First-principles data

mBEEF gives Ni2PdPtSi2 (P4mm) (1 + 1 superlattice) an electronic DOS in a window of about ±0.4 eV centered on the Fermi energy of 0.193 states/eV per atom.
AM05 predicts that delta-AuSn (P63/mmc) has an electronic DOS in a window of about ±0.4 eV centered on the Fermi energy of 0.334 states/eV per atom.
r2SCAN+SOC gives As1 In3 Sb2 (F222) an electronic DOS in a window of about ±0.4 eV centered on the Fermi energy of 0.391 states/eV per atom.
BEEF-vdW predicts that Hf4InGa (C2/m) has an electronic DOS in a window of about ±0.4 eV centered on the Fermi energy of 0.517 states/eV per atom.
DFT (r2SCAN) gives Co1 Mn3 (P6̄m2) an electronic DOS in a window of about ±0.4 eV centered on the Fermi energy of 1.199 states/eV per atom.
DFT-LDA predicts that Al1 Ga1 Mg2 Pt2 (P3̄m1) (superlattice period 2 + 2) has an electronic DOS in a window of about ±0.4 eV centered on the Fermi energy of 0.315 states/eV per atom.
DFT (r2SCAN) gives Ag1 In1 Se2 (Pmn2₁) an electronic DOS in a window of about ±0.4 eV centered on the Fermi energy of 0.068 states/eV per atom.
DFT (PBEsol) gives Ta6AgAu (P4/mmm) (1 + 1 superlattice) an electronic DOS in a window of about ±0.4 eV centered on the Fermi energy of 0.864 states/eV per atom.
DFT (r2SCAN) gives Cd1 Pd3 (P6₃/mmc) an electronic DOS in a window of about ±0.4 eV centered on the Fermi energy of 0.802 states/eV per atom.
DFT (r2SCAN) gives Ni4 Rh1 Ti1 (F4̄3m) an electronic DOS in a window of about ±0.4 eV centered on the Fermi energy of 1.264 states/eV per atom, a Hill shear modulus of 108.5 GPa, a VRH-averaged elastic modulus E of 281.1 GPa, a second-order elastic constant C11 of 366.2 GPa, a second-order elastic constant C12 of 160.2 GPa and a second-order elastic constant C44 of 112.3 GPa.
DFT (r2SCAN) gives Cd1 Hg1 Se2 (P4/nmm) (superlattice period 4 + 4) an electronic DOS in a window of about ±0.4 eV centered on the Fermi energy of 0.374 states/eV per atom.
rVV10 predicts that Mo1 Nb1 S4 (R3m) (superlattice period 1 + 1) has an electronic DOS in a window of about ±0.4 eV centered on the Fermi energy of 0.393 states/eV per atom.
DFT-LDA gives Pt2 Si1 (I4/mmm) an electronic DOS in a window of about ±0.4 eV centered on the Fermi energy of 0.276 states/eV per atom.
r2SCAN+SOC predicts that Fe2 Pt1 Ta1 (P4/mmm) has an electronic DOS in a window of about ±0.4 eV centered on the Fermi energy of 0.532 states/eV per atom, a largest local spin magnetic moment μ_spin of 1.993 Bohr magnetons and a maximum absolute site-resolved orbital moment m_orb of 0.045 Bohr magnetons.
optB88-vdW gives YLuGe2 (Pmma) (1 + 1 superlattice) (remark: doubtful: the cell isn't fully relaxed) an electronic DOS in a window of about ±0.4 eV centered on the Fermi energy of 0.498 states/eV per atom.
TASK gives Ni2 S3 Se3 Te1 (P31m) (superlattice period 1 + 1) an electronic DOS in a window of about ±0.4 eV centered on the Fermi energy of 0.509 states/eV per atom.
BEEF-vdW predicts that Al1 Co1 Ga1 Sc4 Zn1 (R3m) (superlattice period 1 + 1) has an electronic DOS in a window of about ±0.4 eV centered on the Fermi energy of 0.561 states/eV per atom, a DOS spin polarization near EF of 8.60 % and a largest local spin magnetic moment μ_spin of 1.107 Bohr magnetons.
WC gives Mg4Y6AlZn (P2/c) (2 + 2 superlattice) an electronic DOS in a window of about ±0.4 eV centered on the Fermi energy of 0.943 states/eV per atom.
TPSS predicts that Cu2 Ge1 P2 Si1 Zr2 (P4̄m2) (superlattice period 1 + 1) has an electronic DOS in a window of about ±0.4 eV centered on the Fermi energy of 0.186 states/eV per atom.
AM05 gives Co1 Ni1 Si2 (Pmm2) (superlattice period 1 + 1) an electronic DOS in a window of about ±0.4 eV centered on the Fermi energy of 0.447 states/eV per atom, a DOS spin polarization near EF of -9.41 % and a largest local spin magnetic moment μ_spin of 0.224 Bohr magnetons.
DFT (PBEsol) predicts that Ag2 Li1 P2 Yb1 (P3̄m1) (remark: doubtful: the average over energy may be far from the value at the Fermi level itself, and can even change the other way) has an electronic DOS in a window of about ±0.4 eV centered on the Fermi energy of 1.873 states/eV per atom.
hybrid DFT (HSE06) predicts that Ca2 Cu1 Ge1 Ni3 Si1 (P3m1) (superlattice period 2 + 2) has an electronic DOS in a window of about ±0.4 eV centered on the Fermi energy of 0.389 states/eV per atom.
DFT (r2SCAN) gives Au2 Ta3 W3 (R32) (superlattice period 1 + 1) an electronic DOS in a window of about ±0.4 eV centered on the Fermi energy of 0.993 states/eV per atom.
rSCAN predicts that Ta3Al (Cmcm) has an electronic DOS in a window of about ±0.4 eV centered on the Fermi energy of 0.534 states/eV per atom.
DFT (r2SCAN) predicts that O4 Sn1 W1 (I4₁md) has an electronic DOS in a window of about ±0.4 eV centered on the Fermi energy of 0.504 states/eV per atom.
DFT (PBEsol) predicts that RhAl2Cu2 (P4/n) (2 + 2 superlattice) has an electronic DOS in a window of about ±0.4 eV centered on the Fermi energy of 0.376 states/eV per atom.
DFT (r2SCAN) predicts that Ti4 V1 (I4/m) has an electronic DOS in a window of about ±0.4 eV centered on the Fermi energy of 1.841 states/eV per atom.
DFT (PBEsol) predicts that Rh3Ir (P63/mmc) has an electronic DOS in a window of about ±0.4 eV centered on the Fermi energy of 1.528 states/eV per atom.
hybrid DFT (HSE06) predicts that Ru3Co2Ni (P3m1) has an electronic DOS in a window of about ±0.4 eV centered on the Fermi energy of 0.474 states/eV per atom, a DOS spin polarization near EF of -8.28 % and a largest local spin magnetic moment μ_spin of 2.204 Bohr magnetons.
DFT (PBEsol) gives Ca4Mg3Cd (Im-3m) an electronic DOS in a window of about ±0.4 eV centered on the Fermi energy of 0.816 states/eV per atom.
DFT-LDA gives Ce1 Pt4 (I4/mmm) an electronic DOS in a window of about ±0.4 eV centered on the Fermi energy of 1.701 states/eV per atom.
hybrid DFT (HSE06) gives A15 Mo₃Si an electronic DOS in a window of about ±0.4 eV centered on the Fermi energy of 0.388 states/eV per atom.